Calculated properties

amorphous indium gallium zinc oxide with an atomic ratio of In:Ga:Zn = 4:1:1, O atom (bonded to 3 In; to 4 In without the defect; 3.02 Å from the defect) at an O vacancy holding one H (charge -1; as H on metal; the missing O was bonded to 3 In; nearest metals In at 2.0 Å, In at 2.1 Å, In at 2.3 Å, In at 3.1 Å and In at 3.3 Å) by HSE06 on r2SCAN geometries (remark: such values missed their lab check; a learned potential made the glass; metals trap two of the electrons, and in HSE06 such forms are almost never as stable as charge +1; includes a lasting rearrangement of the glass) → C_Q(¹⁷O) 4.96 MHz
alpha-quartz SiO2 [P3221], Ga on Si's site next to Ga on Si's site, charge -1, spin 1/2, about C1 symmetry, nucleus: O with 1 Si at 1.59 Å and 1 Ga at 1.78 Å, 2.84 Å from the atom with the most spin by HSE06 → net p-electron spin within the atom's projector augmented-wave sphere 0.017 electrons
amorphous indium gallium zinc oxide with an atomic ratio of In:Ga:Zn = 2:3:1, O atom (bonded to 2 Ga and 2 Zn; to 1 In, 2 Ga and 1 Zn without the defect; 3.40 Å from the defect) at an O vacancy (charge 0; the missing O was bonded to 2 In, 1 Ga and 1 Zn; nearest metals In at 1.9 Å, Ga at 2.2 Å, Zn at 2.4 Å, In at 2.8 Å and Ga at 3.5 Å) by r²SCAN (remark: not checked against measurements; a learned potential made the glass; with the core hole its sign may differ) → O 1s binding energy shift in the initial-state approximation, relative to the O mean in the pristine film -0.60 eV, O 1s BE shift (initial state only, same atom, defective minus pristine) 0.02 eV
amorphous indium zinc oxide with an atomic In:Zn ratio of 1:1, H atom (neighbours In at 1.82 Å (which has 5 O), In at 2.08 Å (5 O), In at 2.25 Å (5 O); nearest O at 2.29 and 2.46 Å) at an O vacancy with one H 3.4 Å away (charge -1; as H on metal; the missing O was bonded to 3 In and 1 Zn; the metals nearest to the vacant site are Zn at 1.6 Å, In at 1.9 Å, In at 1.9 Å, In at 2.8 Å and In at 3.4 Å) by LAK on r2SCAN geometries (remark: such values missed their lab check, which had only other elements; a learned potential made the glass; it may ionize in a larger cell; metals trap two of the electrons, and in HSE06 such forms are almost never as stable as charge +1) → ²H quadrupolar coupling constant (C_Q) 0.047 MHz, EFG tensor asymmetry 0.70
amorphous In-Ga-Zn oxide (In:Ga:Zn = 2:1:3), O atom (neighbours Zn at 1.94 Å (which has 4 O), Zn at 2.00 Å (4 O), In at 2.11 Å (5 O), In at 2.44 Å (4 O); 3.03 Å from the defect) at an O vacancy with one H 3.0 Å away (charge 0; as H on metal; the missing O was bonded to 2 In and 2 Zn; the metals nearest to the vacant site are In at 1.8 Å, Zn at 2.1 Å, Zn at 2.1 Å, Zn at 2.5 Å and Zn at 3.4 Å) by LAK on r2SCAN geometries (remark: a learned potential made the glass; the structure isn't a minimum in HSE06; this form is never the stable one in HSE06) → s-orbital spin population in the atom's PAW sphere 0.005 electrons, α minus β p-electron population in the atom's PAW sphere 0.057 electrons
4H-SiC [P63mc], C on Si's site next to S on C's site, 4H polytype, charge +1, spin 1/2, on the hexagonal site of C and the quasi-cubic site of Si, about Cs symmetry, nucleus: C with 3 C at 1.56 to 1.58 Å, part of the defect and with the most spin by HSE06 → principal ¹³C hyperfine coupling constant of smallest magnitude 46.3 MHz, middle principal component of the carbon-13 HFC tensor (ordered by magnitude) 46.4 MHz, principal ¹³C hyperfine coupling constant of largest magnitude 226 MHz, core spin-polarisation contribution to the ¹³C Fermi contact term -72.6 MHz
threefold-coordinated As bonded to two N and one O, in place of a Si dangling bond, near the Si₂N₂O/Si(001) interface, 3.4 Å into the amorphous Si2N2O from interface 2 by TASK (remark: one site in one model; one charge is only metastable; the same calculation in HSE06 missed its lab check) → trap energy E_T − E_V for the 0/-1 transition, referenced to the Si valence band 1.81 eV
ordered Hf₀.₅Zr₀.₅O₂ [Pc], complex formed by an Al substitutional on Zr and the H interstitial, polar orthorhombic phase, Hf and Zr in alternate (001) planes, charge -1, spin 1/2, about C1 symmetry, nucleus: Hf with 7 O at 2.05 to 2.27 Å, 3.28 Å from the atom with the most spin by HSE06 (remark: hardly checked against measurements for such a metal; this charge is never the stable one; the isotropic part lacks core polarization) → principal component of A(¹⁷⁷Hf) with the smallest absolute value -2.45 MHz, principal component of A(¹⁷⁷Hf) with the second-largest magnitude -12.6 MHz, ¹⁷⁷Hf A-tensor eigenvalue of largest magnitude -14.4 MHz
amorphous Ga-Zn oxide (Ga:Zn = 1:1), Ga atom (bonded to 4 O; 3.00 Å from the defect) at an O vacancy holding two H (charge 0; as two H on metals; the missing O was bonded to 2 Ga and 1 Zn; nearest metals Ga at 1.8 Å, Ga at 2.1 Å, Zn at 2.1 Å, Ga at 3.5 Å and Zn at 3.7 Å) by r²SCAN (remark: not checked against measurements; a learned potential made the glass; with the core hole its sign may differ) → Ga 1s binding energy shift in the initial-state approximation, relative to the Ga mean in the pristine film -0.09 eV, Ga 1s BE shift (initial state only, same atom, defective minus pristine) 0.06 eV
Si segregated to the coincidence interface between Ir(111) and Ti(0001), one solute atom per 1.02 nm², matched at 16:13 surface cells, rotated by 13.9°, Ti strained by 2.7% and 2.7% by r²SCAN (remark: not checked against measurements; an idealized interface, with no sites tried inside the Ti; the interface's composition is only metastable; a lower structure may exist) → min E_seg vs. substitutional solute in bulk Ir (E_seg < 0: segregation favored) -0.18 eV
the aqueous equilibrium [Ba(C4H4O6)(H2O)6] ⇌ [Ba(C4H4O6)(OH)(H2O)5]⁻ + H⁺, ligand, in any protonation state: L-tartrate by ωB97M-V/C-PCM//B3LYP-D4 with no outer waters and a literature proton hydration energy (remark: the same calculation in ωB97M-V/SMD missed its lab check) → pKa value at 25 °C 15.4
reaction AlH3(N(CH3)3)* → AlH2(N(CH3)3)* + H* on Al-terminated Al3Ta(110) precovered with 5.7 I per nm², 1.4 nm² cell by harmonic transition-state theory on optB88-vdW//rev-vdW-DF2 (remark: the same calculation in rev-vdW-DF2 missed its lab check on clean surfaces' barriers; the layer rearranges into a higher form than its reference, and a lower one may exist; any barrier to entering the layer is left out; may be too fast, as any rise to the separated fragments isn't counted) → log10 of the unblocked reaction probability per gas-surface encounter at 300 °C (no blocking by the layer) 0.0
orthorhombic MgZnO₂ (Pmc2₁) doped with Si at 3.12% of the Zn sites, i.e. 6.6×10²⁰ Si per cm³, ordered alloy, periodic array of neutral dopants, at the undoped r2SCAN lattice, no spin-orbit coupling by LAK on r2SCAN geometries (remark: not checked against measurements) → height of the Fermi level above the conduction band bottom for rigid-band doping of the pure crystal to the same free-electron density 1.084 eV, N(E_F) of the undoped host with rigid bands filled to the same electron concentration 2.3e+21 per eV per cm³
clean Mo(110), C atom (in C2H6N; bonded to 3 H and N; one of 2 alike) of reacted W(NtBu)2(NMe2)2 (split into C10H24N3W (on Mo) and C2H6N (on Mo)), coverage 0.65 per nm² by PBEsol ΔSCF on r2SCAN+rVV10 geometries (remark: not checked against measurements; other products may be lower) → core-level C 1s binding-energy shift (relative to C bonded to 3 H and N in gaseous W(NtBu)2(NMe2)2, after adding the adsorbate-free surface's work function) -0.70 eV
amorphous gallium zinc oxide with an atomic Ga:Zn ratio of 5:1, Ga atom (bonded to 5 O at 1.87 to 2.16 Å), defect-free, quenched sample 4 by LAK on r2SCAN geometries (remark: such values missed their lab check; a learned potential made the glass) → ⁷¹Ga NMR quadrupolar coupling parameter C_Q -17.3 MHz
bare WC(0001), ending in W, ordered monolayer of the amine C4H11N (R-NH2 → RNH2*, R = butyl), 4.55 molecules per nm², 1 per cell by rev-vdW-DF2 (remark: this kind of calculation missed its lab check; such tilts were far too large) → tilt angle of the tails relative to the surface normal 23 degrees